DFT results

* monoclinic HfO$_2$(001), aminated, with areal densities of 3.8 nm⁻² bridging NH$_2$ and 3.8 nm⁻² bridging OH, recoil ejection of H from the surface, kick along the outward normal to the H atom, which has 1 H-N bond to the surface and is outermost, 1.06 nm² cell at 0 K, one trajectory after a recoil of 5.673 eV: r²SCAN molecular dynamics ΔE$_{pot}$(t = 1.75 fs) 1.97 eV, ΔE$_{pot}$(t = 4.16 fs) 4.01 eV, ΔE$_{pot}$(t = 7.81 fs) 4.81 eV, ΔE$_{pot}$(t = 13.73 fs) 5.09 eV, ΔE$_{pot}$(t = 20.73 fs) 4.96 eV, ΔE$_{pot}$(t = 28.01 fs) 4.87 eV
* α-quartz SiO$_2$(0001) with 9.7 geminal silanols per nm² after 6.3 OH per nm² were exchanged for F, one impact of a neutral 50 eV Ar atom, incident along the normal, on a line that passes 0.42 Å from F at the top and 1.70 Å from H 0.1 Å below the top, slab at 0 K, depths below the host's highest atom, negative above it: r²SCAN molecular dynamics (remark: the total energy wasn't well conserved; one trajectory, not a mean) ΔE$_{pot}$(t = 29.4 fs) 9.75 eV, ΔE$_{pot}$(t = 39.9 fs) 16.98 eV, ΔE$_{pot}$(t = 95.5 fs) 30.83 eV, ΔE$_{pot}$(t = 131.1 fs) 31.23 eV, ΔE$_{pot}$(t = 157.7 fs) 25.57 eV, ΔE$_{pot}$(t = 210.6 fs) 21.97 eV
* Si(111), with one H on each top Si atom, then modified (added HF: 1.7 per nm²), recoil ejection of Si(SiH)F2 from the surface, kick along the outward normal to the group Si(SiH)F2 as a whole, which has 3 Si-Si bonds to the surface and whose Si lies 2.98 Å below the highest atom, 1.15 nm² cell at 0 K, one trajectory after a recoil of 24.88 eV: r²SCAN molecular dynamics ΔE$_{pot}$(t = 7.59 fs) 0.89 eV, ΔE$_{pot}$(t = 15.17 fs) 2.75 eV, ΔE$_{pot}$(t = 22.83 fs) 4.60 eV, ΔE$_{pot}$(t = 30.54 fs) 6.20 eV, ΔE$_{pot}$(t = 39.55 fs) 7.29 eV, ΔE$_{pot}$(t = 48.66 fs) 8.24 eV
* initially bare TiN(100), after 11.2 exchanges per nm² of N for 2 O, one impact of a neutral 25 eV Ar atom, incident along the normal, aimed at a point 0.1 Å from the highest Ti atom, on a line that passes 0.10 Å from Ti at the top and 1.69 Å from O 0.4 Å above the top, slab at 0 K, depths below the host's highest atom, negative above it: r²SCAN molecular dynamics (remark: one trajectory, not a mean) ΔE$_{pot}$(t = 46.7 fs) 11.69 eV, ΔE$_{pot}$(t = 63.4 fs) 12.97 eV, ΔE$_{pot}$(t = 81.5 fs) 12.32 eV, ΔE$_{pot}$(t = 98.3 fs) 11.75 eV, ΔE$_{pot}$(t = 138.9 fs) 11.17 eV, ΔE$_{pot}$(t = 517.2 fs) 3.87 eV
* initially clean Mo(110) with 7.2 Br atoms added per nm², recoil ejection of MoBr from the surface, kick along the outward normal to the group MoBr as a whole with ligands that it shared with its neighbours, which has 10 Mo-Mo, 1 Mo-Br and 2 Br-Mo bonds to the surface and whose Mo lies 2.07 Å below the highest atom, 0.84 nm² cell at 0 K, one trajectory after a recoil of 11.04 eV: r²SCAN molecular dynamics ΔE$_{pot}$(t = 164.98 fs) 7.70 eV, ΔE$_{pot}$(t = 207.86 fs) 8.02 eV, ΔE$_{pot}$(t = 269.58 fs) 8.10 eV, ΔE$_{pot}$(t = 364.18 fs) 8.84 eV
* pristine tungsten (110) surface, one impact of a neutral 50 eV Ar atom, incident at 55° from the normal, on a line that passes 1.26 Å from W at the top and 1.01 Å from W at the top, slab at 0 K, depths below the host's highest atom, negative above it: r²SCAN molecular dynamics (remark: one trajectory, not a mean) ΔE$_{pot}$(t = 26.1 fs) 2.36 eV, ΔE$_{pot}$(t = 30.4 fs) 6.26 eV, ΔE$_{pot}$(t = 40.1 fs) 9.57 eV, ΔE$_{pot}$(t = 46.3 fs) 17.42 eV, ΔE$_{pot}$(t = 50.8 fs) 8.16 eV, ΔE$_{pot}$(t = 65.3 fs) 3.79 eV
* β-Si$_3$N$_4$(0001) carrying 6.0 NH$_2$ and 6.0 NH per nm² and 5.3 nm⁻² of added HCl, one impact of a neutral 25 eV Ar atom, incident along the normal, on a line that passes 1.56 Å from Cl 2.5 Å above the top and 0.60 Å from H 0.7 Å above the top, slab at 0 K, depths below the host's highest atom, negative above it: r²SCAN molecular dynamics (remark: one trajectory, not a mean) ΔE$_{pot}$(t = 39 fs) 2.15 eV, ΔE$_{pot}$(t = 46 fs) 4.64 eV, ΔE$_{pot}$(t = 71 fs) 11.91 eV, ΔE$_{pot}$(t = 72.4 fs) 12.20 eV, ΔE$_{pot}$(t = 206.8 fs) 11.19 eV, ΔE$_{pot}$(t = 329 fs) 8.73 eV